Simulation summary

Within ωB97M-V//ωB97X-D3(BJ), the unimolecular decomposition of AsH2(NCO)(g) to AsH(NCO)(g) and H(g) (remark: not checked against measurements) is found to have a bond dissociation energy at 0 K of 2.90 eV.
the unimolecular decomposition of ReO2F2(g) to ReOF2(g) and O(g) was studied in CCSD(T)//ωB97X-D3(BJ) (remark: not checked against measurements; some of this molecule's thresholds have a large triples correction), where its bond dissociation energy at 0 K equals 5.65 eV.
Within optB88-vdW//rev-vdW-DF2, tungsten diphosphide in Cmc21, No. 36 (remark: not checked against measurements) is found to have a ΔHf(298 K) from W(s) and P(s, black), harmonic approximation of -0.369 eV per atom.
Within detailed balance with unit sticking on r2SCAN+rVV10//rev-vdW-DF2, H2* on Mo(111) (remark: the same calculation in rev-vdW-DF2 missed its lab check on binding energies) is found to have a common logarithm of the desorption rate coefficient k_des in s⁻¹ at 200 °C of 11.6, a common logarithm of the desorption rate coefficient k_des in s⁻¹ at 300 °C of 12.0 and a common logarithm of the desorption rate coefficient k_des in s⁻¹ at 400 °C of 12.3.
CHCHCHC* → CHCHC* + CH* on Si-terminated Mo3Si(110) was studied in r2SCAN+rVV10//rev-vdW-DF2 (remark: not checked against measurements), where its reaction energy with each species adsorbed separately equals 0.12 eV.
Within rev-vdW-DF2, PF on a NiSi(010) surface terminated by both Ni and Si atoms (indexed with b < a < c) (remark: this method missed its lab check) is found to have a formation energy w.r.t. HF(g) + PH3(g) + H2(g) of -1.65 eV.
Within DFT (PBEsol), the band of the Si-F stretch of F bonded to Si (the lower in wavenumber of 2 such; one mode per cell) on α-quartz SiO2(0001) with 9.7 F per nm² (1.4 nm² cell) (remark: such values missed their lab check in r2SCAN+rVV10) is found to have a harmonic vibrational frequency of 919 cm^-1.
Within hybrid DFT (HSE06), an O vacancy with added 2 H near the interface of amorphous HfO2 on amorphous InGaZn4O7 (1.8 Å into the amorphous InGaZn4O7 from interface 1) (remark: one site in one model) is found to have a spin-only total magnetic moment of the supercell, charge state 0 of 0.00 μ_B.
Within RPBE//rev-vdW-DF2, the surface reaction cyclo[CH(SiH)CHCHCHCH]* → cyclo[CH(Si)CHCHCHCH]* + H* over the Si-terminated (10-12) plane of NbSi2 (remark: not checked against measurements) is found to have a reaction energy with each species adsorbed separately of -0.37 eV.
Within r2SCAN+rVV10, the reaction Ru(CO)3(tmm·H)* + H2 → RuH(CO)3(tmm·H)* + H* (with that H on an atom that held the fragment, and then RuC7H8O3 leaves to the gas) on O-Ru(CO)3(tmm·H)* on amorphous TiO2 (4.1 OH nm⁻²) formed by chemisorption of Ru(tmm)(CO)3 at a surface O-H site (1.46 nm² cell) (remark: not checked against measurements; a lower path may exist; one patch of a glass that a learned potential made) is found to have an activation barrier relative to the adsorbed state of 1.21 eV and a ΔETS (vs. separated reactants) of 1.11 eV.
Within DFT (PBEsol), Co substituting for Cu at the (211) twin boundary in θ-CuAl2 (1.36 solute atoms per nm²) (remark: not checked against measurements; may include another fault beside the boundary) is found to have an E_seg at the most stable site vs. the same site type in bulk CuAl2 (negative if bound) of -0.29 eV.
Within r2SCAN+rVV10//rev-vdW-DF2, the reaction B2* → 2 B* on Si-terminated MnP-type RhSi(011) (axes b < a < c) (remark: the same calculation in rev-vdW-DF2 missed its lab check; the saddle has no imaginary mode on a rigid slab) is found to have a forward activation barrier from the adsorbed reactant of 1.29 eV.
Within B2GP-PLYP-D3(BJ)//ωB97X-D3(BJ), the gas-phase dissociative ionization e⁻ + Ni(OH)(Me-amd) → Ni(Me-amd) + OH⁺ + 2 e⁻ (Me-amd: N,N'-dimethylacetamidinato) (remark: not checked against measurements) is found to have a thermochemical threshold Eth(0 K) of 16.36 eV.
the SiH2 adsorption complex on Si0.5Ge0.5(100)-(2x1) at an hydrogen coverage of one atom per dimer atom (coverage 0.82 per nm², reacted: its Si on 1 Ge and 1 Si, inserted into a surface bond, and in the surface 1 Ge-Si bond opened) was studied in rev-vdW-DF2//r2SCAN+rVV10 (remark: not checked against measurements; one random arrangement of the alloy), where its reactive chemisorption energy, gas-phase reference (negative = exothermic) equals -2.96 eV.
Within PBE0-D3(BJ), gaseous SiI4 is found to have a permanent electric dipole moment of 0.00 D, an ε_HOMO of -7.71 eV, a theoretical HOMO–LUMO energy gap of 5.07 eV, a zero-point vibrational energy of 10.8 kJ mol⁻¹ and a standard absolute entropy, 298 K of 401 J/(mol K).
tetragonal P42/nmc Hf0.25Zr0.75O2 with Sc substituting 6.25% of the cation sites and charge-compensating vacancies on 1.56% of the O sites (stress-free, one quasi-random Zr23Hf7Sc2O63 cell) was studied in r2SCAN+rVV10, where its effective CN of O equals 3.4 and its average bond length lav of O equals 2.154 Å.